* Ti₃RuGa₂Ge₃ (I4mm): DFT-r2SCAN volumetric mass density 7.22 g/cm3, energy relative to competing phases 322 meV/atom, atomisation energy per atom 4.45 eV per atom, electronic density of states at the Fermi level N(E_F) 0.67 per eV per atom
* TlCd5O(OH)6F5 (P1): r²SCAN+rVV10 volumetric mass density 6.02 g/cm3, energy relative to competing phases 13 meV/atom, atomisation energy per atom 3.56 eV per atom
* Sc2Fe3Si3 (C2/m): DFT-r2SCAN volumetric mass density 4.83 g/cm3, energy relative to competing phases 45 meV/atom, atomisation energy per atom 5.04 eV per atom, electronic density of states at the Fermi level N(E_F) 0.33 per eV per atom
* SnMo₂O₆ (Pbcn): r²SCAN+U+rVV10 volumetric mass density 6.47 g/cm3, energy relative to competing phases 49 meV/atom
* LaMg₃InAs₄ (P3m1): r²SCAN+rVV10 volumetric mass density 4.69 g/cm3, energy relative to competing phases 21 meV/atom, atomisation energy per atom 3.63 eV per atom, electronic density of states at the Fermi level N(E_F) 0.07 per eV per atom
* NiCoRuO₄ (Imma): r²SCAN+U volumetric mass density 6.19 g/cm3, energy relative to competing phases 7 meV/atom
* Cu₂Be₂O₅ (P2₁): DFT-r2SCAN volumetric mass density 4.64 g/cm3, energy relative to competing phases 106 meV/atom, atomisation energy per atom 4.85 eV per atom, electronic density of states at the Fermi level N(E_F) 0.18 per eV per atom
* Bi₃GaSe₆ (R-3m): r²SCAN+rVV10 volumetric mass density 7.44 g/cm3, energy relative to competing phases 166 meV/atom, atomisation energy per atom 3.02 eV per atom, electronic density of states at the Fermi level N(E_F) 0.37 per eV per atom
* ScRuSn₂ (P-3m1): DFT-r2SCAN volumetric mass density 7.74 g/cm3, energy relative to competing phases 274 meV/atom, atomisation energy per atom 4.43 eV per atom, electronic density of states at the Fermi level N(E_F) 0.59 per eV per atom
* LaAu3C3 (P3m1): DFT-r2SCAN volumetric mass density 10.16 g/cm3, energy relative to competing phases 54 meV/atom, atomisation energy per atom 5.68 eV per atom, electronic density of states at the Fermi level N(E_F) 0.23 per eV per atom
* AgHf₂Se₄ (P2/m): r²SCAN+rVV10 volumetric mass density 7.79 g/cm3, energy relative to competing phases 157 meV/atom, atomisation energy per atom 5.07 eV per atom, electronic density of states at the Fermi level N(E_F) 0.36 per eV per atom
* η-Ta₂N₃: DFT-r2SCAN volumetric mass density 13.49 g/cm3, energy relative to competing phases 55 meV/atom, atomisation energy per atom 7.29 eV per atom, electronic density of states at the Fermi level N(E_F) 0.26 per eV per atom
* HfGeAs₂ (Cmcm), NSP calculation: r²SCAN+rVV10 volumetric mass density 8.44 g/cm3, atomisation energy per atom 4.83 eV per atom, electronic density of states at the Fermi level N(E_F) 0.243 per eV per atom
* Ca₄P₂Se (R-3m): DFT-r2SCAN volumetric mass density 2.60 g/cm3, energy relative to competing phases 155 meV/atom, atomisation energy per atom 3.98 eV per atom
* SrZr₃N₃S₂F (Amm2): DFT-r2SCAN volumetric mass density 4.65 g/cm3, energy relative to competing phases 221 meV/atom, atomisation energy per atom 6.15 eV per atom
* Cu3AlO6 (Ia-3): DFT-r2SCAN volumetric mass density 5.48 g/cm3, energy relative to competing phases 107 meV/atom, atomisation energy per atom 4.42 eV per atom